Simulation summary

We ran PBEsol+D3(BJ) on BaInSnH (barium indium tin hydride) in P3m1, trigonal (remark: doubtful: it includes the strain energy of another functional's geometry) and found that its heat of formation is -0.5 eV atom⁻¹.